DFT results

| crystal | space group | system | functional | remark | dopant segregation energy at the site closest to the fault plane, taken from the side of the polar fault with the lower dopant energy, negative values meaning segregation is favored [eV] | dopant segregation energy at the most favorable site near the fault, taken from the side of the polar fault with the lower dopant energy, negative values meaning segregation is favored [eV] |
|---|---|---|---|---|---|---|
| AlAs | F-43m | Mn on Al's site at the intrinsic stacking fault on (111), charge -1 | DFT (r2SCAN) | not checked against measurements | 0.010 | -0.012 |